{"formula": "DyCoSi (dysprosium cobalt silicide)", "sg": "Pnma", "xc": "r2SCAN", "average atomic basin volume of dysprosium from Bader analysis [Å3]": 15.8, "average atomic basin volume of cobalt from Bader analysis [Å3]": 15.1, "average atomic basin volume of silicon from Bader analysis [Å3]": 18.6}
{"formula": "Ag5Au4Ga", "sg": "P-1", "xc": "r2SCAN", "average atomic basin volume of silver from Bader analysis [Å3]": 16.1, "average atomic basin volume of gold from Bader analysis [Å3]": 19.5, "average atomic basin volume of gallium from Bader analysis [Å3]": 13.9}
{"formula": "hexagonal Tb(OH)3", "sg": "P63/m", "xc": "r2SCAN", "average atomic basin volume of terbium from Bader analysis [Å3]": 13.0, "average atomic basin volume of oxygen from Bader analysis [Å3]": 13.1, "average atomic basin volume of hydrogen from Bader analysis [Å3]": 2.8}
{"formula": "Ca3V2Cu2P4 (calcium vanadium copper phosphide)", "sg": "P-3m1", "xc": "r2SCAN", "average atomic basin volume of calcium from Bader analysis [Å3]": 13.2, "average atomic basin volume of vanadium from Bader analysis [Å3]": 12.6, "average atomic basin volume of copper from Bader analysis [Å3]": 15.9, "average atomic basin volume of phosphorus from Bader analysis [Å3]": 26.5}